Simulation summary

[optB88-vdW] Cu2MnGeS2Te2 (space group Fmm2) (remark: doubtful: it includes the strain energy of another functional's geometry): energy of formation = -0.25 eV/atom